First-principles data

## pyrite-type SiP2 (Pa-3), (100) surface, ending in P over Si
r2SCAN results
perpendicular relaxation of the outermost phosphorus atoms away from the slab's central plane: 0.14 Å

## ZrSi<sub>0.25</sub>Ge<sub>0.75</sub>O<sub>4</sub> (I4<sub>1</sub>/a, No. 88), random alloy
HSE06 results
E<sub>c</sub>(k ≈ (0.39, 0.39, 0.89)) − E<sub>VBM</sub>: 6.03 eV
E<sub>c</sub>(k ≈ (0, 0, 0.64)) − E<sub>VBM</sub>: 6.14 eV

## sapphire (Al<sub>2</sub>O<sub>3</sub>), (C<sub>Al</sub> + O<sub>i</sub>) complex
HSE06 results
metastable E(0/+) - E<sub>VBM</sub>: 3.04 eV
metastable E<sub>CBM</sub> - E(0/+): 5.07 eV
metastable E(-/0) - E<sub>VBM</sub>: 2.93 eV
metastable E<sub>CBM</sub> - E(-/0): 5.18 eV
metastable E(2-/-) - E<sub>VBM</sub>: 6.14 eV
metastable E<sub>CBM</sub> - E(2-/-): 1.97 eV

## CoCu<sub>2</sub>Al<sub>7</sub> (P4/mnc, No. 128), dilute W solute
r2SCAN results
remark: it replaces Cu; with a chemical potential of -0.51 eV for the replaced atom
solution enthalpy referenced to the pure solute element: 0.79 eV

## sulvanite Cu<sub>3</sub>NbTe<sub>4</sub>, (111)-oriented surface, terminated by Nb over Te and, on the other side, terminated by 3 Cu over 3 Te
r2SCAN+rVV10 results
mean surface energy γ: 0.73 J/m2
mean tensile surface stress averaged over in-plane directions: 0.2 N/m

## Gd0.25Bi1.75Sn2O7 (Fd-3m), random alloy
r2SCAN results
remark: The cell didn't keep the structure that is given, since the atoms of one kind of site moved 0.34 Å together, so its values are those of a distorted form
mean atomic volume: 13.9 Å^3/atom

## Y<sub>4</sub>GeO<sub>8</sub> (Pnma, No. 62), Ce<sub>Y</sub>, site 4c at 0.02 0.25 0.03, in the growth that favours it most
r2SCAN with HSE06 band edges results
formation energy ΔE<sub>f</sub> with the Fermi level at the center of the bandgap: -0.07 eV

## Cu2ZnGeS3.583Se0.417 (I-42m, #121), random substitutional alloy
HSE06 results
theoretical bandgap bowing coefficient b: 0.14 eV

## double perovskite Ba<sub>2</sub>InNbO<sub>6</sub>, (100)-oriented surface, terminated by O over 2 Ba, from the bulk band edges
HSE06 results
EA: -0.23 eV

## Sc<sub>12</sub>Fe<sub>6</sub>Sn (Im-3, No. 204)
r2SCAN results
E<sub>form</sub>: -0.09 eV/atom

## Zr<sub>3</sub>O<sub>3</sub>N<sub>2</sub> (Cm, No. 8), V<sub>O</sub>, site 2a at 0.9 0 0.55
r2SCAN with HSE06 band edges results
remark: further charges may be stable
number of unpaired electrons in the +2 charge state: 0.00
number of unpaired electrons in the +1 charge state: 1
number of unpaired electrons in the 0 charge state: 0.00

## Tl2MnI2Br2 (C2/m)
r2SCAN+U+rVV10 results
theoretical E<sub>g</sub> (1L): 3.20 eV
theoretical smallest direct gap of the isolated layer: 3.20 eV
theoretical SOC-included band gap E<sub>g</sub> of the monolayer: 2.88 eV

## RbCrV2O7 (P2/c), (11-2) surface, ending in half a plane of O over half a plane of O and O
r2SCAN+U results
theoretical forbidden gap width at the crystal surface: 1.51 eV

## wollastonite-2M (CaSiO<sub>3</sub>), V<sub>O</sub>, site 4e at 0.24 0.63 0.01, in the growth that favours it most
r2SCAN with HSE06 band edges results
formation energy ΔE<sub>f</sub> with the Fermi level at the center of the bandgap: 1.12 eV

## ScAlN2 (Pmc21), (010) surface, ending in ScN over Al
r2SCAN results
perpendicular relaxation of the outermost nitrogen atoms away from the slab's central plane: -0.07 Å
perpendicular relaxation of the outermost scandium atoms away from the slab's central plane: -0.07 Å

## La<sub>3</sub>RhPd<sub>2</sub>Sn<sub>3</sub> (P-62m, No. 189), La vacancy (V<sub>La</sub>) diffusion, path: the easiest
r2SCAN on a learned potential's paths results
barrier height for migration: 1.84 eV